Simulation summary

* monoclinic HfO2, sulfur–tungsten complex (S_O–W_Hf), charge +1, spin 1/2, on the O site with 4 Hf at a mean 2.20 Å, about C1 symmetry, nucleus: W with 6 O at 1.86 to 2.37 Å and 1 S at 2.27 Å, part of the defect and with the most spin: HSE (remark: transition-metal guests' couplings missed their lab check; much of the isotropic part may be the PAW potential's error; the PAW potential made test molecules' isotropic parts too large; the orbital term is left out, and may be large; the isotropic part lacks core polarization; in a test radical the isotropic part was over 25% off the all-electron value) principal ¹⁸³W hyperfine coupling constant (smallest in magnitude) -96.0 MHz, tungsten-183 principal hyperfine parameter (middle by magnitude) -190 MHz, ¹⁸³W hyperfine coupling A_zz (principal component with the largest absolute value) -206 MHz